First-principles data

At the HSE06 + SOC level, hole-type charge carriers in γ-tellurium dioxide shows a S at carrier concentration 1e+18 cm⁻³ and T = 900 K of 792 μV K⁻¹, a S at carrier concentration 1e+19 cm⁻³ and T = 900 K of 594 μV K⁻¹, a S at carrier concentration 1e+20 cm⁻³ and T = 900 K of 396 μV K⁻¹ and a S at carrier concentration 1e+21 cm⁻³ and T = 900 K of 199 μV K⁻¹.

According to r²SCAN+U, MnZnMgO4 (Imma) has a one-dimensional rms displacement of Mg atoms at 298 K of 0.068 Å, a one-dimensional rms displacement of Zn atoms at 298 K of 0.073 Å, a one-dimensional rms displacement of Mn atoms at 298 K of 0.055 Å and a one-dimensional rms displacement of O atoms at 298 K of 0.067 Å.

At the DFT (r2SCAN) level, barite-type cesium perchlorate shows a Fröhlich α (electrons) of 5.84 and an average LO phonon energy of 20 meV.

According to hybrid DFT (HSE06), Nb2Co2InSb (I-42d) has an optical permittivity ε_opt of 21.1, a n of 4.60, a Δn of 0.017, a sub-bandgap reflectance of 0.413 and an electronic part of the polarisability (α_el) of 21.6 Å³ per formula unit.